DFT results

CaAuF$_5$ (calcium gold fluoride) (P$\bar{1}$) by r²SCAN -> volume 17 Å³ per atom
NaTlIn$_2$ICl$_3$ (Pm) by PBEsol -> mean distance from the Na site to its 6 nearest neighbours 3.073 Å